With r²SCAN, we obtain for TiTe (P-6m2) an imaginary part of the interband dielectric function at 3 eV of 16 and an imaginary part of the interband dielectric function at 5 eV of 9.4.
With r²SCAN, we obtain for SmTl3 (Pm-3m) an imaginary part of the interband dielectric function at 0.5 eV of 111, an imaginary part of the interband dielectric function at 0.75 eV of 55, an imaginary part of the interband dielectric function at 1 eV of 40, an imaginary part of the interband dielectric function at 1.25 eV of 34, an imaginary part of the interband dielectric function at 1.5 eV of 28 and an imaginary part of the interband dielectric function at 2 eV of 19.
Calculations on BaCaMgIn (F-43m) with r²SCAN yield an imaginary part of the interband dielectric function at 3 eV of 5.2 and an imaginary part of the interband dielectric function at 5 eV of 3.9.
With r²SCAN, we obtain for Mg2Ni6C (Fm-3m) an imaginary part of the interband dielectric function at 0.5 eV of 52, an imaginary part of the interband dielectric function at 0.75 eV of 96, an imaginary part of the interband dielectric function at 1 eV of 84, an imaginary part of the interband dielectric function at 1.25 eV of 35, an imaginary part of the interband dielectric function at 1.5 eV of 22 and an imaginary part of the interband dielectric function at 2 eV of 13.
Calculations on Zr3Cu3O (Fd-3m) with r²SCAN yield an imaginary part of the interband dielectric function at 3 eV of 11 and an imaginary part of the interband dielectric function at 5 eV of 6.3.
With r²SCAN, we obtain for TiVC2 (P63/mmc) an imaginary part of the interband dielectric function at 3 eV of 14 and an imaginary part of the interband dielectric function at 5 eV of 10.
With r²SCAN, we obtain for LuAu3Al7 (R-3c) an imaginary part of the interband dielectric function at 0.5 eV of 20, an imaginary part of the interband dielectric function at 0.75 eV of 20, an imaginary part of the interband dielectric function at 1 eV of 22, an imaginary part of the interband dielectric function at 1.25 eV of 31, an imaginary part of the interband dielectric function at 1.5 eV of 29 and an imaginary part of the interband dielectric function at 2 eV of 34.
With r²SCAN, we obtain for SrRhAuGa2 (P4/nmm) an imaginary part of the interband dielectric function at 0.5 eV of 53, an imaginary part of the interband dielectric function at 0.75 eV of 34, an imaginary part of the interband dielectric function at 1 eV of 32, an imaginary part of the interband dielectric function at 1.25 eV of 30, an imaginary part of the interband dielectric function at 1.5 eV of 24 and an imaginary part of the interband dielectric function at 2 eV of 21.
With r²SCAN, we obtain for Cu10Al3 (P63/m) an imaginary part of the interband dielectric function at 0.5 eV of 68, an imaginary part of the interband dielectric function at 0.75 eV of 31, an imaginary part of the interband dielectric function at 1 eV of 28, an imaginary part of the interband dielectric function at 1.25 eV of 18, an imaginary part of the interband dielectric function at 1.5 eV of 12 and an imaginary part of the interband dielectric function at 2 eV of 5.5.
With r²SCAN, we obtain for TbS2 (P4/nmm) an imaginary part of the interband dielectric function at 3 eV of 1.2 and an imaginary part of the interband dielectric function at 5 eV of 9.2.
With r²SCAN, we obtain for ZnGa8Al5 (I-4) an imaginary part of the interband dielectric function at 3 eV of 13 and an imaginary part of the interband dielectric function at 5 eV of 2.3.
Calculations on Sr6Sn2Si (P-62m) with r²SCAN yield an imaginary part of the interband dielectric function at 0.5 eV of 4.6, an imaginary part of the interband dielectric function at 0.75 eV of 2.7, an imaginary part of the interband dielectric function at 1 eV of 3.6, an imaginary part of the interband dielectric function at 1.25 eV of 7.8, an imaginary part of the interband dielectric function at 1.5 eV of 12 and an imaginary part of the interband dielectric function at 2 eV of 19.